1. wolframite-type iron tungstate, (001) surface, 7.4 Å film: DFT (r2SCAN) conduction band minimum below the vacuum level 5.3 eV